PBEsol+DMFT at 600 K with U = 7.6 eV and a fixed double counting gives Fe₅GeB₂ (I4/mcm) (u: 7.6, double counting: fixed, bands: pbesol, kelvin: 600) a magnetic-ion character at the poorer band edge in DMFT, set to 0 if gapless or if a wide band determines the gap of 0.00 %. r2SCAN+rVV10 predicts that RuSi₄P₄ (P1) has a heat of formation of -0.4 eV per atom. r²SCAN gives rutile-type IrO₂ (310) an E_surf of 2.3 J/m^2. r2SCAN+U predicts that Co₂As₂O₅ (C2/c) has a V/N of 13 A^3/atom. r2SCAN+U gives the (001) surface of Mg3MnO4 (I4/mmm) an E_surf of 1.0 J/m^2. r²SCAN gives MnIr₂Al₄ (0001) (R3̄m) a WF of 4.1 eV. GGA-PBEsol gives Pd5TlAs (P4/mmm) a heat of formation of -0.4 eV per atom. r²SCAN predicts that Sc₆Co₂Sn (Immm) has a V/N of 20 A^3/atom. r²SCAN gives Nb₃Au₂ (I4/mmm) a K0 of 187 GPa. r2SCAN+D4 gives Bi2Ge2S5 (P-3m1) a heat of formation of -0.3 eV per atom. r2SCAN, with a whole hole gives Ti₃Zn₂N (P4₁32) (element: N, hole: whole) (remark: may be 1 to 2 eV off in a magnet with no gap) a first inflection point of the N K-edge with a full core hole of 396.9 eV, a position of the lowest-energy peak in the nitrogen K-edge X-ray absorption spectrum calculated with a full 1s core hole of 400.4 eV and a position of the most intense feature in the nitrogen K-edge spectrum calculated with a full 1s hole of 400.4 eV. HSE predicts that SrCu₂O₂ (I4₁/amd) has a computed minimum direct band gap of 3.19 eV and a computed energy gap including spin-orbit interaction of 3.14 eV. Experiment gives SrCu2O2 (I41/amd) a band gap of 3.2 eV (p-type) and a band gap of 3.3 eV (tetragonal, direct). the RPA on formation and cohesion (on r2SCAN's orbitals) gives sulvanite-type Cu₃VTe₄ a RPA-calculated E_form of -0.306 eV per atom. r²SCAN predicts that CaHPO4 (P1) has a heat of formation of -2.6 eV per atom. As measured, CaHPO4 (P-1) has a formation enthalpy of -435.2 kcal/mol (298 K). HSE gives Na₂BeB₂O₅ (C2/c) a computed minimum direct band gap of 6.81 eV. PBE0 predicts that Sr₅(BO₃)₃I (C222₁) has a computed energy band gap of 6.4 eV.